First-principles data

According to PBEsol on r2SCAN geometries, vacancy-mediated migration of indium in Ni2Al3 [P-3m1, #164] (replacing aluminum, with an aluminum-site vacancy as its partner) (remark: not checked against measurements; the host rearranges differently round the pair and the lone vacancy; in the lowest pair an atom of Ni has filled the Al vacancy and left its own site empty) has a vacancy–solute binding energy, positive for attraction of 0.57 eV.
At the rev-vdW-DF2//r2SCAN+rVV10 level, the reaction Ga* + 3 F* + 3 Zn(C2H5)2(g) → Ga vacancy + Ga(C2H5)3(g) + 3 ZnF(C2H5)(g) at a top Ga atom (originally bonded to 6 F) on GaF3(01-12) (6-fold coordinated site) (2.01 nm² surface cell) (remark: r2SCAN+rVV10 missed its lab check on which materials etch) shows an overall reaction energy, normalized per atom removed of 2.81 eV.
According to r2SCAN + T-matrix and Boltzmann transport, Ce on Zn's site in ZnInGaO4 [R3m] (ordered model, charge +2, no free-carrier scattering, 1e20 defects/cm³) (remark: this method missed its lab check on dopants that give free carriers; the real, disordered material conducts heat much less well) has an average phonon-defect scattering rate at 0.5 THz due to the mass difference only of 0.0073 ns⁻¹, an average phonon-defect scattering rate at 1 THz due to the mass difference only of 0.15 ns⁻¹, an average phonon-defect scattering rate at 1.5 THz due to the mass difference only of 1.2 ns⁻¹, an average phonon-defect scattering rate at 2 THz due to the mass difference only of 7.9 ns⁻¹, an average phonon-defect scattering rate at 3 THz due to the mass difference only of 39 ns⁻¹ and an average phonon-defect scattering rate at 4 THz due to the mass difference only of 41 ns⁻¹.
At the r2SCAN+rVV10 level, the reaction N-Si(SiCl3)Cl2* + N2H4 → N-Si(SiCl3)Cl(NHNH2)* + HCl (co-reactant's ligand exchange; following N-H* + Si2Cl6 → N-Si(SiCl3)Cl2* + HCl; the grafted Si is bonded to one NH of the surface; SiCl3 = trichlorosilyl) on (0001) surface of β-Si3N4 covered by 6.0 NH2 and 6.0 NH per nm² (1.50 nm² surface cell) shows a d(Si-N) of the new bond, product of 1.70 Å.
According to transition-state theory with Eckart tunneling on PBE0-D3(BJ)//ωB97X-D3(BJ), the gas-phase protolysis Ru(MeCp)2 + HI → Ru(MeCp)I + MeCpH (MeCpH: 1-methylcyclopentadiene) (remark: the same calculation in ωB97M-V missed its lab check on rates) has a common logarithm of the high-pressure limiting rate coefficient in cm³ molecule⁻¹ s⁻¹ at 100 °C of -28.9, a common logarithm of the high-pressure limiting rate coefficient in cm³ molecule⁻¹ s⁻¹ at 200 °C of -24.3, a common logarithm of the high-pressure limiting rate coefficient in cm³ molecule⁻¹ s⁻¹ at 300 °C of -22.2 and a common logarithm of the high-pressure limiting rate coefficient in cm³ molecule⁻¹ s⁻¹ at 400 °C of -20.8.
According to HSE06 on r2SCAN geometries, a Ga atom (bonded to 5 O; 3.11 Å from the defect) at an O vacancy holding one H (charge +1; as H on metal; the missing O was bonded to 3 Ga; nearest metals Ga at 1.6 Å, Ga at 2.8 Å, Ga at 3.0 Å, Ga at 3.1 Å and Ga at 3.3 Å) in amorphous Ga2O3 (remark: such values missed their lab check; a learned potential made the glass) has a NQCC C_Q for Ga-71 of -17.3 MHz.
At the HSE06 ΔSCF on r2SCAN geometries level, the Al_Si–S_O center in quartz (silica) [P3221, #154] (charge +3, atom: Al with 4 O at 1.65 to 1.89 Å, part of the defect) (remark: such values missed their lab check, which had only other elements) shows an Al 2p core-level binding energy shift relative to substitutional Al on the Si site in charge state -1 of 6.54 eV.
According to optB88-vdW//rev-vdW-DF2, the reaction CH3OH* → CH3O* + H* on Mo(321) precovered with 1.2 PhEt per nm² (1.67 nm² cell, PhEt: ethylbenzene) (remark: the same calculation in rev-vdW-DF2 missed its lab check on clean surfaces' barriers; the clean surface's cell may differ in width) has a difference in gas-referenced transition-state energy between the covered and clean surfaces (covered − clean) of 0.04 eV.
According to r2SCAN+rVV10 on rescaled rev-vdW-DF2 geometries, the Si-terminated (021) surface of C49-TiSi2 containing one Mg-on-Ti point defect at a depth of 4.5 Å (axis setting a < c < b) (remark: the same calculation in rev-vdW-DF2 missed its lab check on pure metals; the real surface would probably be partly covered by its own adatoms) has an energy to replace one titanium atom with magnesium using the elemental solids as reservoirs of 3.03 eV.
According to DD-PBE0 on HSE06 geometries, the Sc_Hf–V_O center in ferroelectric orthorhombic hafnium oxide (charge +2, spin 1/2, on the O site with 3 Hf at a mean 2.10 Å, about C1 symmetry, nucleus: Hf with 7 O at 2.03 to 2.24 Å, 2.24 Å from the atom with the most spin) (remark: the electron may be partly the host's own; the isotropic part lacks core polarization) has an isotropic component of the ¹⁷⁷Hf hyperfine tensor of -15.4 MHz and a dipolar ¹⁷⁷Hf hyperfine coupling constant T (A∥ = a_iso + 2T) of -0.63 MHz.
At the ωB97M-V/SMD//B3LYP-D4 level, the second intermediate in the aqueous cleavage of the Si-O bond of SiF3-OHf(OH)3 (a cluster model of a silicate of Hf) by water (3 further explicit waters, in pure water, associative path; at this point: adduct) shows a Wiberg bond order between the central Si and the leaving O of 0.62, an IAO charge on the central Si atom of 2.01 e and an IAO charge on the leaving O of -0.83 e.
According to r2SCAN meta-GGA, an isolated Ir atom dissolved in a-SiOₓ of composition x = 1.75 (charge state +3, E_F at midgap, averaged over the lowest-energy site of each cell) (remark: not checked against measurements; the glass is a bond-switching model) has a heat of solution relative to bulk Ir of 8.29 eV and an insertion energy relative to an isolated Ir atom of 1.19 eV.
At the r2SCAN meta-GGA level, a C_i center in TiAlN2 [I41/amd, #141] (lowest-energy site, kick-out configuration with C on the N site, C coordinated by 1 N, host N displaced from lattice sites, C from CH4 releasing H2) (remark: not checked against measurements) shows an E_sol (no ZPE) of 6.05 eV and a ZPE-corrected solution energy of 5.54 eV.
According to r2SCAN+rVV10, a shorted capacitor of polar (Pca21) HfO2 (001) between Cu(111) electrodes (8 cation planes thick, fcc Cu strained to fit the film, abrupt single-domain model, polarization counted from cubic fluorite) (remark: the same calculation in HSE06 missed its lab check; the electrode is strained by up to 5.3%) has a hole Schottky barrier height with polarization pointing toward the interface of 1.99 eV.
At the r2SCAN+rVV10//rev-vdW-DF2 level, AlI3(ads) on (Al,Ni)-terminated NiAl(110) with PF3(ads) already present at 3.2 nm⁻² (surface cell area 0.94 nm²) (remark: the same calculation in rev-vdW-DF2 missed its lab check on clean surfaces; it may split as it lands) shows an adsorption energy E_ads (negative = bound) of -1.65 eV and a weakening of adsorption relative to the clean surface (positive if weaker) of 0.57 eV.
According to rev-vdW-DF2, Mg_3 on fully CH3-terminated Si(111) (one CH3 on each top Si atom) (lowest-lying isomer found, unreacted with the support) (remark: the same calculation in r2SCAN+rVV10 missed its lab check) has a binding energy per atom relative to isolated adatoms (positive = bound) of 0.12 eV, a detachment energy of one atom to an isolated adatom of 0.29 eV, an E_f/atom, referenced to the bulk metal of 1.13 eV and a cohesive energy per atom of the adsorbed cluster, including its bonding to the surface, vs. free atoms (positive = bound) of 0.24 eV.
According to HSE06 hybrid DFT, As on Ga's site in Ga3AlP4 [P-43m] (an ordered alloy) has a free-to-bound emission linewidth at 300 K (hole capture in charge state 0) of 0.24 eV.
According to PBEsol on r2SCAN geometries, interstitial Mg in amorphous W64B20N16 (relaxation started from the biggest holes in the network, averaged over sites) (remark: the same calculation in r2SCAN missed its lab check; a learned potential made the glass; a lower path may be missing; the glass settled further at some sites; single hops understate the barrier to diffusion) has a lowest barrier for a single hop of 2.34 eV and an insertion energy at the transition state of the easiest hop, with respect to bulk Mg of 3.01 eV.
At the r2SCAN ΔSCF level, an O atom (neighbours Ga at 1.82 Å (which has 4 O), Zn at 1.98 Å (4 O), In at 2.06 Å (4 O)) in amorphous In-Ga-Zn-O (In:Ga:Zn = 1:3:6) (melt-quench model no. 7, without defects) (remark: not checked against measurements; a learned potential made the glass) shows an O 1s core-level shift (CLS) from the mean O binding energy in the pristine film of 0.21 eV.
At the LAK on r2SCAN geometries level, an In atom (bonded to 6 O; to 5 O without the defect; 3.56 Å from the defect) at an O vacancy holding one H (charge +1; as H on metal; the missing O was bonded to 3 In and 1 Zn; nearest metals In at 2.0 Å, In at 2.3 Å, Zn at 2.6 Å, In at 2.7 Å and In at 3.6 Å) in amorphous In-Zn oxide (In:Zn = 1:3) (remark: such values missed their lab check, which had only other elements; a learned potential made the glass) shows a ¹¹⁵In NQCC (C_Q) of -217 MHz.
At the HSE06 on r2SCAN+rVV10 geometries level, Hf0.5Zr0.5O2:La,Cl (Pbcn, La cation fraction 6.25%, Cl anion fraction 3.12%) (unstressed, disorder represented by a single Hf15Zr15La2O62Cl2 quasirandom cell) (remark: not checked against measurements) shows a calculated bandgap (counting any defect levels) of 5.75 eV.
According to HSE06 hybrid DFT, the Mg_C–V_C center in diamond (carbon) (charge -2, spin 1, about D3d symmetry, nucleus: C with 4 C at 1.53 to 1.55 Å, 2.43 Å from the atom with the most spin, mean of 6 alike) has a smallest-magnitude principal value of the ¹³C hyperfine tensor of 5.24 MHz, an A(¹³C) principal value (second largest in magnitude) of 5.25 MHz, a largest-magnitude principal value of the ¹³C hyperfine tensor of 8.54 MHz and a core-polarization contribution to the ¹³C isotropic hyperfine coupling constant of -1.00 MHz.
According to harmonic transition-state theory on optB88-vdW//rev-vdW-DF2, HCHO* → HCO* + H* on Ru(0001) precovered with 2.0 CH2CHCHCH2/nm² (surface cell area 1.02 nm²) (remark: the same calculation in rev-vdW-DF2 missed its lab check on clean surfaces' barriers; any barrier to entering the layer is left out) has a log10 of the unblocked reaction probability per gas-surface encounter at 300 °C (no blocking by the layer) of 0.0.
At the r2SCAN meta-GGA level, tantalum nitride (TaN) [P-6m2, #187] (WC-type crystal, [2-1-13] tensile test, cell otherwise free to relax) shows a d(Ta–N) of the most stretched bond at tensile strain ε = 12.5% of 2.471 Å.
At the r2SCAN meta-GGA level, an O atom (bonded to 1 In, 1 Ga and 2 Zn; to 1 Ga and 2 Zn without the defect; 3.77 Å from the defect) at an O vacancy holding two H (charge +2; as one H on metal and a hydroxyl; the missing O was bonded to 1 In, 1 Ga and 1 Zn; nearest metals Ga at 1.7 Å, In at 2.3 Å, Zn at 2.4 Å, In at 3.3 Å and Zn at 3.4 Å) in amorphous In-Ga-Zn-O (In:Ga:Zn = 2:1:2) (remark: not checked against measurements; a learned potential made the glass; without the cell's charged background, about 0.2 eV higher per unit of positive charge; with the core hole its sign may differ) shows an initial-state contribution to the O 1s binding energy shift from the average over O atoms in the defect-free film of 0.19 eV and an initial-state O 1s core-level shift (CLS) from the same atom's binding energy in the pristine structure of 0.03 eV.
According to RPBE//rev-vdW-DF2, HCOOH* dissociation to CHOH* and O* on the Ir(111) surface with 1.2 preadsorbed EtCp ligands per nm² (surface cell area 1.61 nm²) has a reverse barrier referenced to the products adsorbed separately of 0.68 eV.
At the r2SCAN on HSE06 geometries level, W on Ga's site in zinc-blende GaAs [F-43m] (charge +1, spin 1, about Td symmetry, nucleus: As with 1 W at 2.46 Å and 3 Ga at 2.49 Å, 2.46 Å from the atom with the most spin, mean of 4 alike) (remark: the isotropic part lacks core polarization; in a test radical the isotropic part was over 25% off the all-electron value) shows a ⁷⁵As isotropic hyperfine coupling constant a_iso of -29.8 MHz and a ⁷⁵As anisotropic HFCC (A∥ − A_iso)/2 of -4.34 MHz.
According to HSE06//r2SCAN+rVV10, the reaction H2O(g) → O(surface) + H2(g) on (000-1) face of 4H-SiC with one H on each top C atom, after adsorbing 1.0 O atoms per nm² (0.98 nm² surface cell) (remark: r2SCAN+rVV10 missed its lab check on metals; a rebuilt layer, which a real surface needn't reach; on the hexagonally stacked one of this polytype's two terraces) has an average reaction energy from zero to this coverage of 1.05 eV.
According to HSE06 hybrid DFT, a Nb_Li center in ferroelectric lithium tantalate [R3c, #161] (remark: less sure for a partly filled d or f shell; a charge may not be stable; the host's gap is unsure) has a (0/−) charge transition level above the VBM of 4.82 eV, a (0/−) charge transition level below the CBM of 0.61 eV, a (−/2−) charge transition level above the VBM of 4.83 eV and a (−/2−) charge transition level below the CBM of 0.59 eV.
According to HSE06 hybrid DFT, N on O's site near the interface of amorphous SiO2 on amorphous InGaZnO4 (1.3 Å into the amorphous InGaZnO4 from interface 1, at a site bonded to 1 Ga + 2 In) (remark: one site in one model; includes a wider rearrangement of the stack; not converged with the cell's size; an unsure charge correction; this method missed its lab check) has an effective correlation energy U for defect charge q = +3 of -0.85 eV.
At the rev-vdW-DF2 level, the reaction TiCpCl2* → TiCl2* + (Cp)* on Si-terminated TiSi(210) (axes b < c < a) (remark: DFT didn't follow the whole path) shows a stretched Ti-C bond length in the TS geometry (bond breaking) of 2.38 Å, a TS imaginary mode frequency with a frozen slab (absolute value) of 35 cm⁻¹, a net Bader charge of the adsorbate at the transition state of -0.48 e and a ΔZPE‡ (forward) of -0.06 eV.
At the PBE0-D3(BJ)/SMD//B3LYP-D4 level, the reaction NH2OH + SiH(OH)3 → Si(OH)3(ONH2) + H2 in aqueous solution (un-ionized molecules at 1 M in pure water, without explicit solvation) (remark: checked against only a few measurements) shows a Gibbs free energy of reaction at 25 °C of -66.3 kJ/mol.